According to r2SCAN+rVV10, tetragonal Cu6ZnCdSn4O12 [I4mm] (remark: doubtful: the cell and its end members may not have kept one structure) has a ΔH_mix relative to Cu3CdSn2O6 (P4mm) and Cu3ZnSn2O6 (P4mm) of 0.477 meV per atom.